DFT results

According to DFT-r2SCAN, AuNiTa in Imm2 (remark: metallic, and in good metals electrons carry most of the heat) has a bulk over shear modulus of 3.85, a longitudinal sound speed of 4.28 km/s, a transverse sound speed of 1.88 km/s, a mean sound speed of 2.12 km/s, a Debye temperature of 256 K and a minimum lattice thermal conductivity of 0.73 W/(m K).